First-principles data

With PBEsol+U+V (U and V by linear response), we obtain for ZnFeOCl3 (Pmm2) (element: Fe) a largest moment of an atom by PBEsol+U+V of 3.79 μB.